Simulation summary

rev-vdW-DF2 predicts that the reaction Al(C2H5)3* → Al(C2H5)2* + C2H5* on Al-terminated RuAl(100) precovered with 15.8 O per nm² (1.07 nm² cell) (remark: the surface itself rearranges; may include a further rebuilding of the surface) has a length of the breaking Al-C bond in the transition state of 2.76 Å, a TS imaginary mode frequency with a frozen slab (absolute value) of 69 cm⁻¹, a net charge on the adsorbate at the saddle point (Bader partitioning) of 0.11 e and an E_ZPE(TS) − E_ZPE(IS) of -0.01 eV.
r²SCAN+rVV10 predicts that the etch step (*Si)2(*SiCl)SiCl + HCl(g) → (*Si)(*SiCl)SiCl2 + *SiH (HCl breaking the Si-Si back bond) on Si(100)(2×1)-Cl, one Cl atop each dimer atom (lateral cell area of 1.18 nm²) has a Si-Cl distance of the newly formed bond in the product of 2.06 Å and a Si-H distance of the newly formed bond in the product of 1.49 Å.
ωB97M-V/SMD//B3LYP-D4 with no outer waters predicts that the [Ru(C5HF6O2)(H2O)4]2+ cation in aqueous media (octahedral, doublet, ligand bound by 2 carbonyl O; ligand, in any protonation state: hexafluoroacetylacetonate) has a highest occupied MO energy of -10.074 eV, a lowest unoccupied MO energy (orbital may be spatially diffuse) of -1.745 eV, a continuum solvation energy of -940.1 kJ/mol and a dipole moment about the center of mass of 24.66 D.
DFT (r2SCAN) gives La-doped wurtzite Al0.83Sc0.17N with La on 4.17% of cation sites (0 GPa, Al38Sc8La2N48 quasirandom supercell, single configuration) (remark: the same calculation in r2SCAN+rVV10 missed its lab check) a thickness-extensional coupling factor squared, k_t² of 9.3 %.
PBEsol with spin-orbit coupling predicts that the In2S3 analogue of monolayer α-In2Se3 (biaxial strain: -4%, starting geometry for relaxation: polar, metal coordination: 4 (bottom), 6 (top)) (remark: not checked against measurements; another form is lower than the polar one) has a valence band maximum at the Γ point with respect to the top-surface vacuum level of -6.717 eV and a conduction band minimum at Γ relative to the top vacuum level of -5.570 eV.
B2GP-PLYP-D3(BJ)//ωB97X-D3(BJ) gives the gas-phase ion-pair formation e⁻ + CoI → Co⁺ + I⁻ + e⁻ (remark: not checked against measurements) a 0 K thermochemical threshold energy of 7.34 eV.
ωB97M-V//ωB97X-D3(BJ) predicts that the gas-phase dissociation SiF3 → SiF2 + F (remark: not checked against measurements) has a ΔE_diss(0 K) of 4.27 eV.
RPBE//rev-vdW-DF2 predicts that NH2NH* dissociation to NH2N* + H* at the (111) surface of nickel has a transition-state energy relative to the adsorbed reactant of 1.07 eV.
r²SCAN+rVV10 + spin-orbit coupling gives Ge on Se's site in free-standing monolayer 1T-PtSe2 (remark: such values missed their lab check) an E(+/0) - E_VBM of -0.18 eV, an E_CBM - E(+/0) of 1.57 eV, an ε(+1/0) − E_vac of -5.93 eV, an E(0/-) - E_VBM of 1.10 eV, an E_CBM - E(0/-) of 0.29 eV and an ε(0/-1) − E_vac of -4.65 eV.
r²SCAN+rVV10 gives one HCl molecule on free-standing single-layer graphene with one N-substituted nanopore (six C atoms of one ring removed, 6 edge C → N) (at the penetration transition state) an aperture widening (avg. in-plane shift of nearest atoms away from guest) of 0.03 Å, a maximum displacement of the membrane atoms of 0.03 Å, an energy cost of deforming the sheet of 0.05 eV and a net magnetic moment of 0.00 μ_B.
ωB97X-D3(BJ) gives the transition state of the gas-phase abstraction Rh(acac)(cod) + OH → Rh(CH3C(O)CHC(CH2)O)(cod) + H2O (doublet path; acac: acetylacetonate, cod: 1,5-cyclooctadiene) an absolute value of the imaginary frequency of 1152 cm⁻¹, a r_Rh–O (extra reactant–reactant bond) of 2.09 Å, a bond order (Mayer) of the additional Rh···O bonding interaction between the reactants of 0.51, a Hirshfeld partial charge summed over the first reactant's atoms of 0.15 e and a fragment spin population of reactant 1 of 0.97.
transition-state theory on ωB97M-V//r²SCAN+rVV10 predicts that the reaction O-[C3H9Si]* + Hf(OtBu)4 → O-Hf(OtBu)3* + [C3H9Si]OtBu (Hf(OtBu)4 = tetrakis(tert-butoxo)hafnium) at a full inhibitor layer of (dimethylamino)trimethylsilane (bound by SiMe3(NMe2) + H* → SiC3H9* + C2H7N; 2.5 per nm²), less one molecule per cell, on amorphous HfO2 film surface with an areal OH density of 6.7/nm² (surface cell area 1.19 nm², p = 10 Pa) (remark: not checked against measurements; an unconfirmed saddle; crowded by its periodic images; one patch of a glass that a learned potential made; the separated products may be too high; with estimated vibrations) has a lg(r_net / s⁻¹) per site, competing pathways excluded, T = 150 °C of -13.7, a lg(r_net / s⁻¹) per site, competing pathways excluded, T = 250 °C of -12.6 and a lg(r_net / s⁻¹) per site, competing pathways excluded, T = 350 °C of -11.9.
HSE06 on r²SCAN geometries gives an O atom (bonded to 1 In and 2 Ga; 3.88 Å from the defect) at interstitial H (charge +1; as a hydroxyl; nearest metals Ga at 2.5 Å, In at 2.7 Å, In at 2.8 Å, Ga at 3.1 Å and In at 3.1 Å) in amorphous InGaZnO4 (remark: such values missed their lab check; a learned potential made the glass) a nuclear quadrupole coupling constant C_Q of ¹⁷O of 5.13 MHz.
transition-state theory on optB88-vdW//r²SCAN+rVV10 gives the reaction MoOCl4 → MoCl4* + O* at a full inhibitor layer of aniline (bound by aniline → C6H6N* + ½ H2; 2.6 per nm²) on clean Mo(110) (surface cell area 1.54 nm², p = 10 Pa) (remark: not checked against measurements; each molecule is taken to wait as the bound ion; from a constrained structure, not a true saddle; with estimated vibrations) a log10 of the reverse rate constant in s⁻¹ at 400 °C of 3.2.
a collision-limit estimate on r²SCAN-D4//PBE0-D3(BJ) gives the gas-phase reaction Sn(OEt)4 → Sn(OEt)3 + OEt (remark: not checked against measurements) a log10 of an upper bound on the high-pressure rate constant in s⁻¹ at 200 °C of -9.7, a log10 of an upper bound on the high-pressure rate constant in s⁻¹ at 300 °C of -4.2 and a log10 of an upper bound on the high-pressure rate constant in s⁻¹ at 400 °C of -0.3.
r²SCAN+rVV10 predicts that monoclinic P21/c Hf0.5Zr0.5O2 with 18.8% cation-site Al doping and 4.69% of O sites vacant for charge compensation (0 GPa, Hf13Zr13Al6O61 quasirandom supercell, single configuration) has a mass per unit volume of 7.243 g/cm³ and an effective frequency of the polar phonons of 334 cm⁻¹.
harmonic transition-state theory on r²SCAN+rVV10//rev-vdW-DF2 gives the decomposition of adsorbed SiH2OC(CH3)(CHC(CH3)(O)) to adsorbed acetylacetonate and adsorbed SiH2 on the silicon-terminated (011) surface of IrSi (indexed with b < a < c) (acac: acetylacetonate) (remark: the same calculation in rev-vdW-DF2 missed its lab check on barriers; the saddle is mainly another motion than the bond's breaking) a log10 of the forward rate coefficient in s⁻¹ at 200 °C of 0.7, a log10 of the forward rate coefficient in s⁻¹ at 300 °C of 3.1, a log10 of the forward rate coefficient in s⁻¹ at 400 °C of 4.8 and a log10(k_rev/s⁻¹) at 300 °C, per site at unit coverages of 7.4.
LAK ΔSCF on r²SCAN geometries gives an Al atom (bonded to 1 O at 1.88 Å, 1 N at 2.00 Å and 3 Ti at 2.81 to 2.98 Å; bonded to the added N; in the electrode's outer plane) at interstitial N (0.4 Å outside the electrode's outer plane) in a stack of monoclinic HfO2(001) film with Ti3AlC(001) top and bottom electrodes (remark: atoms' shifts narrowly missed their lab check; one small model of the interface; the stack's own moments are left out; the frozen core made Al's shifts 12% off in test molecules) an Al 2p core-level shift relative to the same atom in the defect-free structure of 0.53 eV.
DFT (PBEsol) gives Si at the Σ3 (112)[1-10] symmetric tilt grain boundary in fcc Ir (one solute atom per 0.72 nm²) (remark: only its sign in r2SCAN was checked against measurements) a change in Griffith work of interfacial separation per solute atom (Rice-Wang, negative if embrittling), solute kept at the site where cleavage finds it of -0.52 eV.
r²SCAN+rVV10 gives a zero-bias MIM junction of FE Hf0.5Zr0.5O2(001) (Pca2_1) with Mo(110) on both sides (8 cation planes thick, ordered alloy, bcc Mo strained to fit the film, abrupt single-domain model, polarization counted from cubic fluorite, polarized from bottom to top, with one O vacancy between cation planes 5 and 6 from the bottom, on a site that is fourfold in the bulk, one per 79 Å², neutral cell) (remark: not checked against measurements) a ΔE_vac (ref. O2, 0 K, uncorrected) of 6.49 eV, a ΔN_e (Bader, defect to bottom electrode's own atoms) of 0.00 and a net electrons gained by the top electrode's host atoms from the defect (QTAIM) of 0.00.
r²SCAN + Landauer transport predicts that C at the asymmetric 35.4° grain boundary (1 -4 1)/(-11 -4 5) (Σ27) in L12 Al3Sc (lowest arrangement found, 1.88 solute atoms per nm²) (remark: this method missed its lab check on pure metals' clean boundaries) has an added area-specific resistance vs. the undoped boundary of 0.193 fΩ m², a resistance-area product of 1.96 fΩ m², a mean electron reflectance with the (1 -4 1) grain as the incident side of 53.3 %, a mean electron reflectance with the (-11 -4 5) grain as the incident side of 52.3 % and a specific Landauer conductance (per unit area) of 0.2695 ×10¹⁵ S/m².
r²SCAN+rVV10//rev-vdW-DF2 gives an adlayer of Me-amd on Al-terminated θ-CuAl2(001) (1.83 nm² cell, Me-amd: N,N'-dimethylacetamidinate) (remark: not checked against measurements) a coverage-dependent average formation energy per adsorbate, θ = 3.8 nm⁻², relative to CH4, NH3 and H2 in the gas phase of 3.61 eV.
scalar-relativistic r²SCAN predicts that a single gas-phase pair of neutral Y and Lu atoms (spin-polarized (unrestricted), lowest state found) has a net unpaired electron count at an internuclear distance of 2.4 Å of 4 and a net unpaired electron count at an internuclear distance of 2.6 Å of 4.
PBE0-D3(BJ) predicts that the gas-phase reaction SbCl3(NHMe2) → SbCl3 + HNMe2 has a Sb-N bond length to the leaving ligand in the reactant of 2.598 Å, a Wiberg-Mayer bond order to the leaving group (total) of 0.23, a compliance-based force constant of the bond that breaks of 38 N/m, an atoms-in-molecules (AIM) charge on the leaving ligand in the reactant of 0.09 e and a vertical bond dissociation energy, electronic energy only of 76 kJ/mol.